According to AM05, the Vac_O^0 defect (next to 3 Si) in SnSi3O8 (space group Cmmm, No. 65) (24-atom cell, from the pure elements) (remark: doubtful: it includes the strain energy of another functional's geometry) has a defect formation energy of 6.12 eV. At the PBE+D3(BJ) level, a neutral Se-on-S antisite (next to 3 Zr) in ZrSnS2Se2 (space group P3m1) (24-atom cell, from the pure elements) shows a defect formation energy of 0.49 eV. At the SevenNet-0 (machine-learned potential) level, the Hf_i^0 defect in eta-Hf3N2 (space group R-3m, No. 166) (35-atom cell, N-rich) shows a defect formation energy of 6.88 eV. At the r2SCAN level, the Vac_Ag^0 defect (site 2 of 3) in Au3Ag5 (space group P-6m2, No. 187) (24-atom cell, Ag-rich) (remark: doubtful: it includes the strain energy of another functional's geometry) shows a defect formation energy of 0.80 eV. At the PBE+D3(BJ) level, the Li_I^0 defect in alpha-LiIO3 (30-atom cell, from the pure elements) (remark: doubtful: it includes the strain energy of another functional's geometry) shows a defect formation energy of 2.89 eV. At the PBEsol level, the Si_Ta^0 defect in TaSi5C6 (space group P3m1, No. 156) (48-atom cell, from the pure elements) (remark: doubtful: it includes the strain energy of another functional's geometry) shows a defect formation energy of -0.42 eV. According to r2SCAN+rVV10, the Vac_Mo^0 defect (site 2 of 2) in Mo3CrN4 (space group P-6m2, No. 187) (32-atom cell, from the pure elements) (remark: doubtful) has a defect formation energy of 0.61 eV. At the PBEsol level, a neutral Mn-on-Zn antisite in MnZnTe2 (space group P-4m2) (32-atom cell, from the pure elements) shows a defect formation energy of 1.01 eV. According to LDA, a neutral Te vacancy (site 1 of 3) in VMoSTe3 (space group P3m1) (24-atom cell, from the pure elements) (remark: doubtful: it includes the strain energy of another functional's geometry) has a defect formation energy of 1.34 eV. At the PBEsol level, the In_i^0 defect in In3AsSb2 (space group Imm2, No. 44) (under -0.75% of biaxial strain in the (100) plane ({110} on the underlying cubic axes), 30-atom cell, from the pure elements) (remark: doubtful) shows a defect formation energy of 1.23 eV. According to PBE, the Zn_Se^0 defect in Zn2SSe (space group P-4m2, No. 115) (32-atom cell, from the pure elements) has a defect formation energy of 3.59 eV. At the LDA level, the Mo_W^0 defect in WMoS2Se2 (space group P-6m2, No. 187) (24-atom cell, from the pure elements) (remark: doubtful: it includes the strain energy of another functional's geometry) shows a defect formation energy of -0.49 eV. According to PBEsol, the Zr_Hf^0 defect (site 2 of 2) in Hf3ZrO8 (space group P-4m2, No. 115) (48-atom cell, from the pure elements) has a defect formation energy of 0.07 eV. At the PBEsol level, the Vac_O^0 defect in KReO4 (space group C2/c, No. 15) (24-atom cell, from the pure elements) shows a defect formation energy of 4.09 eV. According to PBEsol, the Si_Ge^0 defect (site 3 of 11) in Ge11Si (space group P1, No. 1) (36-atom cell, Si-rich) has a defect formation energy of 0.04 eV. At the PBEsol level, the Sn_i^0 defect in Si4Sn3Ge (space group P-43m, No. 215) (32-atom cell, from the pure elements) shows a defect formation energy of 2.89 eV.